TiMoCo3Al3 in P-4m2
functional: r2SCAN meta-GGA
density of states within about 0.2 eV of the Fermi level: 0.616 states/eV per atom